Calculated properties

At the DFT (r2SCAN) level, RuB$_{2}$ on top of α-Ga$_{2}$O$_{3}$(11$\bar{2}$0) shows an interface energy E$_{int}$ of 0.95 J m⁻².
According to DFT (r2SCAN), ScB$_{12}$ on top of AlGaN$_{2}$(0001) has an interface energy E$_{int}$ of 0.26 J m⁻².
According to DFT (r2SCAN), Tl on top of CdSe(10$\bar{1}$0) has an interface energy E$_{int}$ of 0.09 J m⁻².
At the DFT (r2SCAN) level, Gd$_{3}$Si$_{5}$ on top of InAlAs$_{2}$(110) shows an interface energy E$_{int}$ of -0.16 J m⁻².
At the DFT (r2SCAN) level, TiCu on top of AlSb(001) shows an interface energy E$_{int}$ of 0.52 J m⁻².
According to DFT (r2SCAN), YSb on top of Ga$_{2}$AsSb(001) has an interface energy E$_{int}$ of 0.68 J m⁻².
At the DFT (r2SCAN) level, ScPt on top of Ge(100) shows an interface energy E$_{int}$ of 0.55 J m⁻².
At the DFT (r2SCAN) level, LaZn$_{4}$ on top of GaN(10$\bar{1}$0) shows an interface energy E$_{int}$ of 0.69 J m⁻².
According to DFT (r2SCAN), ZrN on top of AlGaN$_{2}$(10$\bar{1}$0) has an interface energy E$_{int}$ of 0.41 J m⁻².
According to DFT (r2SCAN), CoSi2 on AlN(0001) has an interface energy E$_{int}$ of 2.00 J m⁻².
At the DFT (r2SCAN) level, YGe on top of 4H-SiC(000$\bar{1}$) shows an interface energy E$_{int}$ of 1.64 J m⁻².
At the DFT (r2SCAN) level, YB2 on InP(110) shows an interface energy E$_{int}$ of 0.18 J m⁻².
At the DFT (r2SCAN) level, NiGe on top of InGaAs$_{2}$(110) shows an interface energy E$_{int}$ of 0.99 J m⁻².
According to DFT (r2SCAN), VSi2 on ZnTe(110) has an interface energy E$_{int}$ of 1.72 J m⁻².
At the DFT (r2SCAN) level, LaPd$_{5}$ on top of Cd$_{2}$SeTe(001) shows an interface energy E$_{int}$ of -0.23 J m⁻².
At the DFT (r2SCAN) level, Hf$_{5}$Ga$_{3}$ on top of AlN(0001) shows an interface energy E$_{int}$ of 1.78 J m⁻².
According to DFT (r2SCAN), ScPd on top of Ga$_{2}$AsP(110) has an interface energy E$_{int}$ of 0.09 J m⁻².
At the DFT (r2SCAN) level, ScRh3 on 6H-SiC(000-1) shows an interface energy E$_{int}$ of 0.31 J m⁻².
According to DFT (r2SCAN), ErSi on top of Si(100), with interfacial H has an interface energy E$_{int}$ of 0.90 J m⁻².
According to DFT (r2SCAN), YC2 on AlGaN2(0001) has an interface energy E$_{int}$ of 0.73 J m⁻².
At the DFT (r2SCAN) level, Na on top of β-Ga$_{2}$O$_{3}$(001) shows an interface energy E$_{int}$ of -2.22 J m⁻².
At the DFT (r2SCAN) level, Re$_{3}$B on top of Ge(100) shows an interface energy E$_{int}$ of 1.77 J m⁻².
At the DFT (r2SCAN) level, Zr$_{5}$Si$_{3}$ on top of Si(111), with interfacial Mg shows an interface energy E$_{int}$ of 0.80 J m⁻².
According to DFT (r2SCAN), TiSi2 on 6H-SiC(000-1) has an interface energy E$_{int}$ of 2.32 J m⁻².
At the DFT (r2SCAN) level, CoSi2 on Si(111), with segregated Hf shows an interface energy E$_{int}$ of 0.37 J m⁻².
At the DFT (r2SCAN) level, IrSi on top of Si(110), with interfacial Sb shows an interface energy E$_{int}$ of 1.21 J m⁻².
At the DFT (r2SCAN) level, Ni$_{2}$In$_{3}$ on top of β-Ga$_{2}$O$_{3}$(100) shows an interface energy E$_{int}$ of 1.45 J m⁻².
At the DFT (r2SCAN) level, PtSn on top of In$_{2}$AsP(110) shows an interface energy E$_{int}$ of 0.70 J m⁻².
According to DFT (r2SCAN), NiSi2 on CdS(0001) has an interface energy E$_{int}$ of 0.89 J m⁻².
At the DFT (r2SCAN) level, Mo2B on AlN(10-10) shows an interface energy E$_{int}$ of 3.15 J m⁻².
At the DFT (r2SCAN) level, Ag on 3C-SiC(110) shows an interface energy E$_{int}$ of 2.60 J m⁻².
At the DFT (r2SCAN) level, IrGa on diamond(110) shows an interface energy E$_{int}$ of 3.46 J m⁻².